Simulation summary

Formula; Symmetry; Case; measured; Theory; Remark; Static permittivity
Pb2TiSiO6; Fm-3m; -; -; PBEsol; -; 130.0
hexagonal zinc monosulfide; -; -; ZnS (cubic, F-43m): static permittivity = 8 (298 K); r²SCAN; -; 8.4
Ti2PbBaO6; Pmm2; -; -; PBE; -; 41.4
BC2N; Pmm2; +4.5% uniaxial strain along [010]; -; PBE+D3; -; 8.0
magnesium monosulfide (MgS); P6_3mc; -; MgS (rock salt, Fm-3m): static permittivity = 11; PBEsol; -; 6.7
ordered Ga0.2Al0.8P0.2As0.8; R3m; -; -; PBE; doubtful; 12.1
wurtzite gallium monophosphide; -; -1.5% biaxial strain in the (0001) plane; unstrained GaP (F-43m): static permittivity = 11.02 (from Coulomb fit to distant pair lines, low temperature, donor-acceptor pair luminescence); r²SCAN; -; 10.9
anatase titanium(IV) oxide; I4_1/amd; -1.5% uniaxial strain along [001]; unstrained TiO2 (anatase, I41/amd): static permittivity = 31; PBE; -; 64.7
ordered ZnTe0.25Se0.75; P-43m; at 4 GPa; -; PBE; doubtful; 10.4
ordered Hf0.5Zr0.5S2; P2/m; -; -; PBE+D3(BJ); doubtful; 34.3
ZnCl2; P42/nmc; -; -; PBE+D3(BJ); -; 5.9
ZrGeO4; Cmmm; +3% uniaxial strain along [100], other dimensions held; -; PBEsol; doubtful; 27.5
alpha-cristobalite SiO2; P41212; -; static permittivity = 3.81 (cristobalite, ceramic, microwave frequency); r²SCAN; -; 3.9
ordered AlSb0.25P0.25As0.5; Pm; -; -; PBEsol; doubtful; 12.0
B3 aluminium arsenide; -; at 2 GPa; AlAs (F-43m) at ambient pressure: static permittivity = 10.06 (300 K); PBEsol; -; 11.3
GaB5P6; P31m; -; -; PBE; doubtful; 10.1